Calculated properties

Q: What does r2SCAN give for hydrogen at an interstitial site adjacent to substitutional chlorine on the tellurium site in zinc-blende CdTe?
A: The Eb (Cl_{Te}• + H_{i}• -> (Cl_{Te}–H_{i})••, > 0 is attractive) is -0.33 eV and the Eb (Cl_{Te}• + H_{i}′ -> (Cl_{Te}–H_{i})×, > 0 is attractive) is 1.14 eV.

Task: estimate the HSE06 result for hydrogen at an interstitial site adjacent to an oxygen vacancy in cuprite Cu2O (remark: the host may rearrange around H_i(-1)).
Answer: Eb (Fermi level at the conduction band minimum, > 0 is attractive) 0.63 eV